{"formula": "actinium indium oxide (Ac2InO2)", "sg": "I4/mmm, No. 139", "xc": "r2SCAN", "enthalpy of formation [eV/atom]": -2.62}
{"formula": "lutetium uranium hafnium oxide (Lu2UHfO8)", "sg": "I-4m2, No. 119", "xc": "HSE06", "magnetization M [Bohr magnetons per atom]": 0.00}
{"formula": "scandium gallium titanium oxide (Sc3Ga4TiO12)", "sg": "P-1, No. 2", "xc": "r2SCAN", "B_0 [GPa]": 164}
{"formula": "cesium cadmium zinc oxide (Cs2CdZn5O7)", "sg": "Pmn21, No. 31", "case": "Li(Zn) defect", "xc": "r²SCAN+rVV10, against HSE06's band edges", "acceptor level above the VBM [eV]": 0.70, "ionisation energy of the defect's deepest level with respect to the closer band edge [eV]": 0.70}